crystal  system  functional  remark  result
[Sn(OH)2(H2O)] = [Sn(OH)3]⁻ + H⁺ in aqueous solution  -  ωB97M-V/C-PCM//B3LYP-D4 with no outer waters and a literature proton hydration energy  the same calculation in ωB97M-V/SMD missed its lab check  ionisation constant pKa at 25 °C 7.3
the aqueous equilibrium [Sn(NH3)(H2O)5]²⁺ ⇌ [Sn(NH3)(OH)(H2O)3]⁺ + H2O + H⁺  -  PBE0-D3(BJ)/SMD//B3LYP-D4 with no outer waters and a literature proton hydration energy  the same calculation in ωB97M-V/SMD missed its lab check; the method's mean absolute error on like measurements is 4.1 log units  ionisation constant pKa at 25 °C 1.7
[Mn(OH)3(H2O)3] = [Mn(OH)4(H2O)2]⁻ + H⁺ in aqueous solution  -  ωB97M-V/SMD//B3LYP-D4 with no outer waters and a literature proton hydration energy  this method missed its lab check; the method's mean absolute error on like measurements is 4.1 log units; a structure keeps a stray imaginary mode  ionisation constant pKa at 25 °C 8.3; ΔrG° at 25 °C 47.1 kJ/mol
[NbO(C6H5O2)(OH)2(H2O)] = [NbO(C6H4O2)(OH)2(H2O)]⁻ + H⁺ in aqueous solution  ligand, in any protonation state: catecholate  ωB97M-V/C-PCM//B3LYP-D4 with no outer waters and a literature proton hydration energy  the same calculation in ωB97M-V/SMD missed its lab check  ionisation constant pKa at 25 °C -1.5
the aqueous equilibrium [TiO(HPO4)(H2O)4] ⇌ [Ti(HPO4)(OH)3(H2O)2]⁻ + H⁺  ligand, in any protonation state: phosphate  r²SCAN-D4/SMD//B3LYP-D4 with 12 explicit outer waters  the same calculation in ωB97M-V/SMD missed its lab check; the method's mean absolute error on like measurements is 2.6 log units  ionisation constant pKa at 25 °C -0.4
[GaF3(H2O)3] = [GaF3(OH)(H2O)2]⁻ + H⁺ in aqueous solution  -  r²SCAN-D4/SMD//B3LYP-D4 with no outer waters and a literature proton hydration energy  the same calculation in ωB97M-V/SMD missed its lab check; the method's mean absolute error on like measurements is 4.0 log units  ionisation constant pKa at 25 °C 7.8
reaction [Sn(OH)3(H2O)3]⁺(aq) ⇌ [Sn(OH)4(H2O)2](aq) + H⁺(aq)  -  r²SCAN-D4/SMD//B3LYP-D4 with 12 explicit outer waters  the same calculation in ωB97M-V/SMD missed its lab check; the method's mean absolute error on like measurements is 2.6 log units; a structure keeps a stray imaginary mode  ionisation constant pKa at 25 °C 2.9
aqueous deprotonation step [NbOCl2(OH)2(H2O)]⁻ → [NbOCl2(OH)3]²⁻ + H⁺  -  DLPNO-CCSD(T)/CBS//B3LYP-D4 plus ωB97M-V/SMD solvation with no outer waters and a literature proton hydration energy  the same calculation in ωB97M-V/SMD missed its lab check; the method's mean absolute error on like measurements is 4.4 log units  ionisation constant pKa at 25 °C 8.6
acid ionization of [Fe(NH3)(H2O)5]³⁺ in water to H⁺ and the conjugate base [Fe(NH3)(OH)(H2O)4]²⁺  -  ωB97M-V/SMD//B3LYP-D4 with 12 explicit outer waters  this method missed its lab check; the method's mean absolute error on like measurements is 1.6 log units  ionisation constant pKa at 25 °C 1.2; ΔrG° at 25 °C 6.7 kJ/mol
[Ta(H3SiO4)(OH)4(H2O)] = [TaO(H3SiO4)(OH)3(H2O)]⁻ + H⁺ in aqueous solution  ligand, in any protonation state: silicate  r²SCAN-D4/SMD//B3LYP-D4 with 12 explicit outer waters  the same calculation in ωB97M-V/SMD missed its lab check; the method's mean absolute error on like measurements is 2.6 log units  ionisation constant pKa at 25 °C 6.2
the aqueous equilibrium [Ti(C2O4)(OH)2(H2O)2] ⇌ [Ti(C2O4)(OH)3(H2O)]⁻ + H⁺  ligand, in any protonation state: oxalate  ωB97M-V/SMD//B3LYP-D4 with no outer waters and a literature proton hydration energy  this method missed its lab check; the method's mean absolute error on like measurements is 4.1 log units  ionisation constant pKa at 25 °C -1.1; ΔrG° at 25 °C -6.5 kJ/mol
[Cu(C5H7O2)(H2O)] = [Cu(C5H7O2)(OH)]⁻ + H⁺ in aqueous solution  ligand, in any protonation state: acetylacetonate  r²SCAN-D4/SMD//B3LYP-D4 with 12 explicit outer waters  the same calculation in ωB97M-V/SMD missed its lab check; the method's mean absolute error on like measurements is 2.6 log units  ionisation constant pKa at 25 °C 7.7